Formula	Symmetry	Case	Functional	Formation energy [eV]
SrPtSb	P-6m2	neutral Sb vacancy, Sb-rich	DFT (r2SCAN)	2.92
Cd3Te2Se	Cmc2_1	neutral vacancy on the cadmium sublattice, Cd-rich limit	r2SCAN+rVV10	2.87
Fe7Si4O16	P21/c	neutral O vacancy, O-rich	DFT (r2SCAN)	4.29
NaMgVO4	Pnma	neutral vacancy on the vanadium sublattice, V-rich limit	r2SCAN+U	11.88
ZrAsSe	Immm	neutral Se vacancy, Se-rich	r2SCAN+rVV10	2.94
Sr2Bi2S5	Pnma	neutral S vacancy, S-rich	r2SCAN+rVV10	2.10
eta-Mo3Co3N	-	neutral vacancy on the nitrogen sublattice, N-rich limit	DFT (PBEsol)	1.96
AgZn3InS5	P1	neutral vacancy on the silver sublattice, Ag-rich limit	r2SCAN+rVV10	1.25
CuPtAsS2	Cmc2_1	neutral vacancy on the sulfur sublattice, S-rich limit	DFT (r2SCAN)	2.13
CaPd2Si2	I4/mmm	neutral vacancy on the calcium sublattice, Ca-rich limit	DFT (r2SCAN)	3.62
Ba3Pt8Tl	R3m	neutral vacancy on the barium sublattice, Ba-rich limit	DFT (PBEsol)	2.61
CsBi5Te8	C2/m	neutral vacancy on the bismuth sublattice, Bi-rich limit	r2SCAN+rVV10	2.22
SbSiTe3	R-3	neutral vacancy on the antimony sublattice, Sb-rich limit	r2SCAN+rVV10	0.94
indium monotelluride	P6_3/mmc	neutral vacancy on the tellurium sublattice, Te-rich limit	r2SCAN+rVV10	2.44
BiIn4Se3	I4/mmm	neutral vacancy on the indium sublattice, In-rich limit	r2SCAN+rVV10	0.30
YTa2N4	Cmcm	neutral vacancy on the nitrogen sublattice, N-rich limit	DFT (r2SCAN)	3.28
Ni17O4(AsO6)2(AsO4)4	P2/m	neutral vacancy on the oxygen sublattice, O-rich limit	r2SCAN+U	2.85
BaGd2Si3O10	P2_1/m	neutral vacancy on the silicon sublattice, Si-rich limit	DFT (r2SCAN)	12.28
RbZnBr3	P2_1	neutral vacancy on the zinc sublattice, Zn-rich limit	DFT (r2SCAN)	3.77
rubidium perrhenate	I4_1/a	neutral vacancy on the oxygen sublattice, O-rich limit	r2SCAN+rVV10	4.22
Sc4GeN3	P6_3/mmc	neutral vacancy on the nitrogen sublattice, N-rich limit	DFT (r2SCAN)	4.77
wurtzite-stannite Cu2CdGeS4	Pmn21	neutral S vacancy, S-rich	DFT (r2SCAN)	2.06
zirconium silicate	I4_1/amd	neutral vacancy on the oxygen sublattice, O-rich limit	r2SCAN0	6.27
ErPtSi	Pnma	neutral Pt vacancy, Pt-rich	DFT (r2SCAN)	3.43
Ba2ZnS3	Pnma	neutral vacancy on the zinc sublattice, Zn-rich limit	DFT (r2SCAN)	3.35
CuTi6N4	R-3m	neutral vacancy on the nitrogen sublattice, N-rich limit	DFT (r2SCAN)	3.73
HgGeSe	P2_1/m	neutral vacancy on the selenium sublattice, Se-rich limit	r2SCAN+rVV10	1.53
Ac2SnTe	I4_1/amd	neutral vacancy on the tellurium sublattice, Te-rich limit	r2SCAN+rVV10	4.64
Ba2HgI6	P21/c	neutral I vacancy, I-rich	r2SCAN+rVV10	1.89
CoAs2O6	P-31m	neutral vacancy on the oxygen sublattice, O-rich limit	r2SCAN+U	4.04
Sr5Ag2	C2/c	neutral vacancy on the strontium sublattice, Sr-rich limit	DFT (r2SCAN)	1.19
double perovskite lanthanum magnesium titanate	-	neutral vacancy on the lanthanum sublattice, La-rich limit	DFT (r2SCAN)	13.48